DFT results

Calculations on CaFe2O4-type monocalcium gallate with r2SCAN yield a first-step mass uptake from ice of 4.4 %.

Calculations on Sr4CaO5 (space group R-3m) with r2SCAN yield a first-step mass uptake from ice of 15.3 %.